According to r2SCAN with HSE06 band edges, the ScSi–InGaP$_2$(001) interface (remark: this method failed a lab check: a barrier's change between two contacts on one III–V crystal; this method failed a lab check: a barrier's change between two nitrides or other such compounds on Si or Ge) has a φ$_{Bn}$ of 0.612 eV and a φ$_{Bp}$ of 1.12 eV.